DFT results

Q: What does RPBE give for a ZrNbSnSb(021) slab (P2₁)?
A: The energy of hydrogen adsorption with the revised Perdew–Burke–Ernzerhof (RPBE) functional is -0.70 eV.

Task: estimate the RPBE result for a RhZn₂(210) slab (Pnma).
Answer: energy of hydrogen adsorption with the revised Perdew–Burke–Ernzerhof (RPBE) functional -0.34 eV

Q: What does RPBE give for a LaPtSi₃(100) slab (I4mm)?
A: The energy of hydrogen adsorption with the revised Perdew–Burke–Ernzerhof (RPBE) functional is 0.01 eV, the CH₃ adsorption energy (RPBE) is 0.74 eV and the RPBE-calculated ΔE_ads(H) − ΔE_ads(CH₃) is -0.73 eV.

Q: What does RPBE give for a Pr₄PtP₃(100) slab (Pm3̄m)?
A: The energy of hydrogen adsorption with the revised Perdew–Burke–Ernzerhof (RPBE) functional is -0.29 eV, the CH₃ adsorption energy (RPBE) is 0.67 eV and the RPBE-calculated ΔE_ads(H) − ΔE_ads(CH₃) is -0.96 eV.